Simulation summary

compound  space group  case  theory  result
HfZrTiGeO8  I-4  +1.5% uniaxial strain along [001]  PBEsol+U  calculated direct band gap 3.925 eV
EuCdSTe  R3m, #160  -  DFT (PBE)  mean atomic volume 27.9 Å^3/atom